- Mg9In2Sn in P4/mmm, neutral native In interstitial, 24-atom cell: DFT-HSE06 average DOS within approximately ±0.4 eV of the Fermi level 0.339 states/eV per atom
- La2Cu3Pd3Al in P1: PET-OMat-S (machine-learned potential) (remark: doubtful: the cell and its end members may not have kept one structure) alloy formation enthalpy from the P-3m1 parent compounds La2Pd6Al and La2Cu6Al 6.226 meV/atom
- Ta5Pd in P-1: DFT-r2SCAN average DOS within approximately ±0.4 eV of the Fermi level 0.723 states/eV per atom
- Sr2CuGe2O7 in P-421m, (100) surface, 8.3 Å film: PBEsol+DMFT largest persistent d-electron local moment in the paramagnet 0.919 Bohr magnetons, largest unscreened (instantaneous) d-shell local moment 0.976 Bohr magnetons
- (010)-oriented InAl3P4 surface in Cm, 9.8 Å film: mBEEF (remark: doubtful: it includes the strain energy of another functional's geometry) surface energy 0.78 J/m^2
- Co3Cu in P-6m2: DFT-PBEsol average DOS within approximately ±0.4 eV of the Fermi level 0.973 states/eV per atom, spin polarization ratio near the Fermi energy -50.36 %, maximum spin magnetic moment on a single atom 1.619 Bohr magnetons
- K2ZnO2 in Ibam, neutral Kr at an interstitial site, 30-atom cell, from the pure elements: DFT-HSE06 (remark: doubtful: it includes the strain energy of another functional's geometry) energy of formation 3.39 eV
- Mg2SiO4 in Cmc21, Pd substituting for Si, 16.7% Pd: rev-vdW-DF2 (remark: doubtful) calculated largest gap near E_F 1.841 eV; vs measured: undoped Mg2SiO4 (forsterite, Pnma): band gap 8.4 eV (single crystal)
- Zn2SnSe4 in I-42m, neutral Sn vacancy, 35-atom cell, from the pure elements: r2SCAN+rVV10 (remark: doubtful: it includes the strain energy of another functional's geometry) energy of formation 2.99 eV
- Mo2VO6 in P42/mnm, neutral vacant Mo site, 36-atom cell: DFT-r2SCAN average DOS within approximately ±0.4 eV of the Fermi level 0.295 states/eV per atom, spin polarization ratio near the Fermi energy 28.13 %, total spin moment m_s of the cell 4.854 Bohr magnetons, maximum spin magnetic moment on a single atom 1.301 Bohr magnetons
- Sc2Ru3Ni in R-3m, neutral Ni-on-Ru antisite, 24-atom cell, from the pure elements: DFT-HSE06 (remark: doubtful: it includes the strain energy of another functional's geometry) energy of formation 0.23 eV
- tin(II) oxide (SnO) in Pca21, two-dimensional structure, 2 layers: HISS IP 5.90 eV; vs measured: SnO (P4/nmm): ionisation energy 4.65 eV (film, p-type, measured in air, photoelectron spectroscopy in air)
- CuRhF6 in P-31c, O substituting for F, 8.33% O: TASK total spin moment m_s of the cell 5 Bohr magnetons, maximum spin magnetic moment on a single atom 0.900 Bohr magnetons
- (11-20)-oriented CaCu3 surface in R-3m, 6.2 Å film: optB88-vdW (remark: doubtful) average DOS within approximately ±0.2 eV of the Fermi level 0.377 states/eV per atom
- molybdenum digermanide (MoGe2) in P6222, (0001) face, 9.0 Å film: DFT-HSE06 calculated energy band gap 0.00 eV; vs measured: bulk MoGe2 (phase not stated): band gap 0 eV (metallic, no gap)
- (100)-oriented RbNaSe surface in P4/nmm, 12.0 Å film: DFT-HSE06 calculated energy band gap 2.48 eV
- CoPt3 in Pm-3m, Hf substituting for Pt, 1 in 24: r2SCAN+rVV10 average DOS within approximately ±0.4 eV of the Fermi level 0.734 states/eV per atom, spin polarization ratio near the Fermi energy -24.66 %, maximum spin magnetic moment on a single atom 2.268 Bohr magnetons
- MnZn2O3 in Cc: DFT-PBEsol (remark: doubtful: it relaxed to a cell whose proportions differ from the given one's by over 8%) maximum spin magnetic moment on a single atom 3.863 Bohr magnetons
- Pt12GaSn3 in P4/mmm, neutral vacant Pt site (site 5 of 5), 32-atom cell, from the pure elements: SOGGA (remark: doubtful: it includes the strain energy of another functional's geometry) energy of formation 1.05 eV
- CoSn2 in I4/mcm, Ti substituting for Co, 1 in 8: DFT-r2SCAN a-axis length 6.402 angstrom, length of lattice vector c 5.429 angstrom, average nearest-neighbor distance at the 10-coordinate dopant site 2.792 angstrom, atomic volume change ΔΩ/Ω_0 2.941 %
- TaCrGaC in P-3m1, Ge substituting for C (next to 6 Cr), 1 in 8: DFT-r2SCAN (remark: doubtful: the cells may be in different spin or electronic states, so their differences needn't come from the stated change) average DOS within approximately ±0.4 eV of the Fermi level 0.474 states/eV per atom
- In2Ga2B4As5P3 in P1: DFT-PBEsol D_calc 5.117 g/cc, mean nearest-neighbour (NN) spacing 2.139 angstrom, a-axis length 6.328 angstrom, b 7.272 angstrom, length of lattice vector c 7.495 angstrom, mean shortest distance from As to any other atom 2.109 angstrom
- VNi14Ga in P4/mmm, Pd substituting for Ni (site 1 of 5), 1 in 28: DFT-PBEsol substitutional energy 0.28 eV
- Ti3Zn2N in P4132, neutral H at an interstitial site, 24-atom cell, from the pure elements: DFT-r2SCAN energy of formation -0.34 eV
- InGa4Al3P8 in P-42m, Ge substituting for P (next to 1 Al, 2 Ga and 1 In), 1 in 16: r2SCAN+D3(BJ)-ATM (remark: doubtful) substitutional energy 1.91 eV
- WMo4S8Se2 in Cm, Br substituting for S (site 4 of 8), 1 in 24: rVV10 (remark: doubtful: it relaxed to a cell whose proportions differ from the given one's by over 8%) total spin moment m_s of the cell 0.520 Bohr magnetons, maximum spin magnetic moment on a single atom 0.123 Bohr magnetons
- Rb2HgGeSe4 in I-4: mBEEF harmonic average of the effective mass of holes over crystal directions 1.004 m₀
- Cd3Zn5Te8 in Pmm2, I substituting for Te (site 5 of 6), 1 in 16: DFT (LDA) (remark: doubtful: it includes the strain energy of another functional's geometry) substitutional energy 0.46 eV
- HgZn2S2Se in P3m1, Mg substituting for Hg, 1 in 4: r2SCAN+D3(BJ)-ATM substitutional energy -2.97 eV
- (001)-oriented NaMoF6 surface in Fm-3m, 8.4 Å film: HSE03 net magnetic moment μ 0.12 μB/atom
- NbWMo2Te8 in Pm, Sb substituting for Te (site 7 of 8), 1 in 32: rev-vdW-DF2 (remark: doubtful: it includes the strain energy of another functional's geometry) substitutional energy 0.71 eV
- SrZn2InGa in Imm2: DFT-PBEsol volume 21.3 Å³ per atom